crystal  space group  method  formation energy per atom [eV per atom]
Cu8(AsPO7)(P2O7)3  P1, no. 1  r2SCAN meta-GGA  -1.7